Formula, Symmetry, System, Method, Remark, Result
Cs2NiCl5, I4mm, "(100) facet, slab thickness = 14.4 Å", HSE, -, mean distance to the nearest neighbour 2.562 Å; distance between the film's outermost nuclei 14.00 Å; shortest distance between two atoms 2.197 Å
Rb2K2CdP2, R-3m, -, GGA-PBEsol, -, bulk modulus 16 GPa
IrPdNi2Si2, P4mm, "substitutional germanium on the silicon site (next to 1 Ir, 4 Ni and 4 Pd), 1 out of 8", HSE, -, density of states within about 0.4 eV of the Fermi level 0.269 states/eV per atom
CaZr4Zn5, P4/mmm, "(101) surface, 9.9 Å film", vdW-DF-C09, -, surface energy 2.1 J/m²
Zn2TiO4, Imma, "neutral Ti vacancy, 28-atom cell, from the pure elements", r²SCAN, -, formation energy 14.4 eV
Mg3YSc3, P63/m, "(0001) surface, 10.5 Å film", r²SCAN, -, density of states within about 0.2 eV of the Fermi level 1.628 states/eV per atom
Ag2MoBr6, -, sheet, GGA-PBEsol, -, work function 5.8 eV
Mo2Se3Te, P-6m2, "Br substituting for Te, 1 in 6", LDA, doubtful, net spin moment of the cell 0.208 μB; largest spin moment on one atom 0.038 μB
Ti4Pt3NiGe4, Amm2, "neutral missing germanium atom (next to 1 Ni, 3 Pt and 6 Ti), periodic cell with 24 atoms", HSE, -, computed widest gap near the Fermi level 0.295 eV; computed gap between filled and empty levels 0.000 eV
A15 Zr3Au, Pm-3n, -, LDA, doubtful: it includes the strain energy of another functional's geometry, formation energy -0.4 eV per atom
Ti6GaC, R-3, "(11-20) facet, slab thickness = 11.6 Å", GGA-PBEsol, -, surface energy 2.2 J/m²
LaCu2Bi2S2O4, I4/mmm, -, LDA, -, density of states within about 0.4 eV of the Fermi level 0.365 states/eV per atom
CrBO4, I-4, "neutral Cr vacancy, 30-atom cell", PBEsol+DMFT, -, largest lasting moment of a d shell in the paramagnet 0.713 μB; largest instantaneous moment of a d shell 1.767 μB
Ir3Zn, P-6m2, "neutral missing iridium atom (next to 9 Ir and 3 Zn), periodic cell with 36 atoms", SOGGA, -, density of states within about 0.4 eV of the Fermi level 1.008 states/eV per atom
Ba3Pd2Ge4, C2/m, "(110) facet, slab thickness = 7.9 Å", GGA-PBEsol, -, density of states within about 0.2 eV of the Fermi level 0.674 states/eV per atom
2H-Ge, -, -, optPBE-vdW, "doubtful: the k-points may have missed a band edge, or a crossing of bands", computed gap between filled and empty levels 0.164 eV